Simulation summary

According to r2SCAN, InPt4Sc2Ge in Amm2 has an interband imaginary permittivity ε″ at 3 eV of 13 and an interband imaginary permittivity ε″ at 5 eV of 11.
At the r2SCAN level, GaRhTa in P63/mmc shows an interband imaginary permittivity ε″ at 0.5 eV of 31, an interband imaginary permittivity ε″ at 0.75 eV of 15, an interband imaginary permittivity ε″ at 1 eV of 24, an interband imaginary permittivity ε″ at 1.25 eV of 46, an interband imaginary permittivity ε″ at 1.5 eV of 38 and an interband imaginary permittivity ε″ at 2 eV of 19.
According to r2SCAN, Pd3Se2 in R32 has an interband imaginary permittivity ε″ at 3 eV of 6.4 and an interband imaginary permittivity ε″ at 5 eV of 4.7.
At the r2SCAN+rVV10 level, InCu2Bi2O4Se2 in I4/mmm shows an interband imaginary permittivity ε″ at 0.5 eV of 15, an interband imaginary permittivity ε″ at 0.75 eV of 7.1, an interband imaginary permittivity ε″ at 1 eV of 0.40, an interband imaginary permittivity ε″ at 1.25 eV of 0.44, an interband imaginary permittivity ε″ at 1.5 eV of 0.25 and an interband imaginary permittivity ε″ at 2 eV of 1.6.
According to r2SCAN, SrGa2Sn4 in Cmmm has an interband imaginary permittivity ε″ at 0.5 eV of 52, an interband imaginary permittivity ε″ at 0.75 eV of 50, an interband imaginary permittivity ε″ at 1 eV of 41, an interband imaginary permittivity ε″ at 1.25 eV of 41, an interband imaginary permittivity ε″ at 1.5 eV of 39 and an interband imaginary permittivity ε″ at 2 eV of 29.
At the r2SCAN level, AlFeMnTa in F-43m shows an interband imaginary permittivity ε″ at 3 eV of 17 and an interband imaginary permittivity ε″ at 5 eV of 11.
According to r2SCAN, SnIn2CuBa in I4mm has an interband imaginary permittivity ε″ at 3 eV of 14 and an interband imaginary permittivity ε″ at 5 eV of 4.9.
According to r2SCAN, Pr3Os in Pnma has an interband imaginary permittivity ε″ at 0.5 eV of 89, an interband imaginary permittivity ε″ at 0.75 eV of 60, an interband imaginary permittivity ε″ at 1 eV of 39, an interband imaginary permittivity ε″ at 1.25 eV of 32, an interband imaginary permittivity ε″ at 1.5 eV of 27 and an interband imaginary permittivity ε″ at 2 eV of 24.
According to r2SCAN, AuPt2Fe in R-3m has an interband imaginary permittivity ε″ at 3 eV of 12 and an interband imaginary permittivity ε″ at 5 eV of 5.9.
At the r2SCAN+rVV10 level, Mg2Bi in P4/nmm shows an interband imaginary permittivity ε″ at 3 eV of 16 and an interband imaginary permittivity ε″ at 5 eV of 4.5.
At the r2SCAN level, PdNi6Ti in P4/mmm shows an interband imaginary permittivity ε″ at 0.5 eV of 88, an interband imaginary permittivity ε″ at 0.75 eV of 59, an interband imaginary permittivity ε″ at 1 eV of 40, an interband imaginary permittivity ε″ at 1.25 eV of 43, an interband imaginary permittivity ε″ at 1.5 eV of 49 and an interband imaginary permittivity ε″ at 2 eV of 32.
At the r2SCAN level, BiMg15 in P-6m2 shows an interband imaginary permittivity ε″ at 0.5 eV of 159, an interband imaginary permittivity ε″ at 0.75 eV of 111, an interband imaginary permittivity ε″ at 1 eV of 81, an interband imaginary permittivity ε″ at 1.25 eV of 47, an interband imaginary permittivity ε″ at 1.5 eV of 30 and an interband imaginary permittivity ε″ at 2 eV of 14.
At the r2SCAN level, TiNb3V8 in P3m1 shows an interband imaginary permittivity ε″ at 3 eV of 20 and an interband imaginary permittivity ε″ at 5 eV of 11.
At the r2SCAN level, Ti2NbAlC in P4/mmm shows an interband imaginary permittivity ε″ at 3 eV of 21 and an interband imaginary permittivity ε″ at 5 eV of 7.4.
At the r2SCAN level, BaAu3Sn4 in P4/mmm shows an interband imaginary permittivity ε″ at 3 eV of 14 and an interband imaginary permittivity ε″ at 5 eV of 4.7.
According to r2SCAN, Ca2Ni4InSi3 in P-4m2 has an interband imaginary permittivity ε″ at 0.5 eV of 75, an interband imaginary permittivity ε″ at 0.75 eV of 52, an interband imaginary permittivity ε″ at 1 eV of 28, an interband imaginary permittivity ε″ at 1.25 eV of 23, an interband imaginary permittivity ε″ at 1.5 eV of 16 and an interband imaginary permittivity ε″ at 2 eV of 11.
According to r2SCAN, Ga4Zn4La3 in Immm has an interband imaginary permittivity ε″ at 0.5 eV of 83, an interband imaginary permittivity ε″ at 0.75 eV of 36, an interband imaginary permittivity ε″ at 1 eV of 27, an interband imaginary permittivity ε″ at 1.25 eV of 20, an interband imaginary permittivity ε″ at 1.5 eV of 19 and an interband imaginary permittivity ε″ at 2 eV of 18.
According to r2SCAN, dhcp Pr in P63/mmc has an interband imaginary permittivity ε″ at 0.5 eV of 62, an interband imaginary permittivity ε″ at 0.75 eV of 44, an interband imaginary permittivity ε″ at 1 eV of 47, an interband imaginary permittivity ε″ at 1.25 eV of 39, an interband imaginary permittivity ε″ at 1.5 eV of 28 and an interband imaginary permittivity ε″ at 2 eV of 21.
At the r2SCAN level, Pd5P2 in C2/c shows an interband imaginary permittivity ε″ at 3 eV of 9.7 and an interband imaginary permittivity ε″ at 5 eV of 7.3.
According to r2SCAN, Au6Pd5Sc in Immm has an interband imaginary permittivity ε″ at 0.5 eV of 61, an interband imaginary permittivity ε″ at 0.75 eV of 36, an interband imaginary permittivity ε″ at 1 eV of 26, an interband imaginary permittivity ε″ at 1.25 eV of 24, an interband imaginary permittivity ε″ at 1.5 eV of 24 and an interband imaginary permittivity ε″ at 2 eV of 19.
According to r2SCAN, Ni6YAs4 in P-6m2 has an interband imaginary permittivity ε″ at 0.5 eV of 90, an interband imaginary permittivity ε″ at 0.75 eV of 48, an interband imaginary permittivity ε″ at 1 eV of 32, an interband imaginary permittivity ε″ at 1.25 eV of 20, an interband imaginary permittivity ε″ at 1.5 eV of 15 and an interband imaginary permittivity ε″ at 2 eV of 14.
At the r2SCAN level, Al5NbHf6 in Cmmm shows an interband imaginary permittivity ε″ at 0.5 eV of 73, an interband imaginary permittivity ε″ at 0.75 eV of 49, an interband imaginary permittivity ε″ at 1 eV of 43, an interband imaginary permittivity ε″ at 1.25 eV of 38, an interband imaginary permittivity ε″ at 1.5 eV of 28 and an interband imaginary permittivity ε″ at 2 eV of 24.
At the r2SCAN level, YScPdPt in F-43m shows an interband imaginary permittivity ε″ at 0.5 eV of 64, an interband imaginary permittivity ε″ at 0.75 eV of 18, an interband imaginary permittivity ε″ at 1 eV of 11, an interband imaginary permittivity ε″ at 1.25 eV of 10, an interband imaginary permittivity ε″ at 1.5 eV of 9.1 and an interband imaginary permittivity ε″ at 2 eV of 8.7.
At the r2SCAN level, Ni4Mg2Si3 in Cmce shows an interband imaginary permittivity ε″ at 0.5 eV of 108, an interband imaginary permittivity ε″ at 0.75 eV of 55, an interband imaginary permittivity ε″ at 1 eV of 41, an interband imaginary permittivity ε″ at 1.25 eV of 30, an interband imaginary permittivity ε″ at 1.5 eV of 24 and an interband imaginary permittivity ε″ at 2 eV of 16.